Simulation summary

Within HSE06, interstitial O in a-InGaZnO4 at a reduced density of 5.24 g/cm³ (site with a peroxide configuration at q = 0, one O bonded to two In (2.14, 2.15 Å), the other to Zn (2.04 Å) and In (2.28 Å), E_F at the CBM, referenced to ½O2) (remark: a learned potential made the glass; not checked against measurements, and a related check on crystals missed; one site in one model; includes a lasting rearrangement of the glass) is found to have an E_form, charge state -2 of -1.42 eV.
an N vacancy near the interface of Si4O5N2 on Si(001) (1.0 Å into the amorphous Si4O5N2 from interface 2, at a site bonded to 3 Si, Fermi level at the VBM of Si, against N2 molecules) was studied in HSE06 (remark: one site in one model; the defect moves or rebonds away from this site; not checked against measurements), where its E_form(q = +1) equals 2.85 eV, its E_form(q = 0) equals 3.33 eV and its E_form(q = -1) equals 4.58 eV.
Within r2SCAN+rVV10//rev-vdW-DF2, CH2CCHC on the Al-terminated (001) surface of θ-phase CuAl2 (remark: the same calculation in rev-vdW-DF2 missed its lab check; the surface itself rearranges) is found to have a formation energy ΔE_f with respect to gaseous CH4 and H2 of 5.37 eV.
substitutional F at the O site in a-InGaZnO with In:Ga:Zn = 3:1:1 (relative to half a molecule each of F2 and O2, electron chemical potential at the CBM, O site originally bonded to In at 2.03, 2.06 and 2.09 Å) was studied in DD-PBE0 (remark: a learned potential made the glass; not checked against measurements; one site in one model; includes a lasting rearrangement of the glass), where its E_form, charge state -1 equals 0.60 eV.